| Crystal | System | Theory | Remark | Gibbs free energy barrier at 25 °C (largest rise from the reactants or any preceding minimum) [kJ mol⁻¹] | log10 of the per-bond transition state theory rate in s⁻¹ at 25 °C with 1 M preformed etchant complex |
|---|---|---|---|---|---|
| aqueous-phase Si–O bond scission in the SiO2 cluster model Si(OH)F2-OSi(OH)3 by HF in the presence of H3PO4 | associative reaction path, 1 M etchant as a preformed complex, 3 added explicit waters | ωB97M-V/C-PCM//B3LYP-D4 | this method missed its lab check | 51.3 | 3.8 |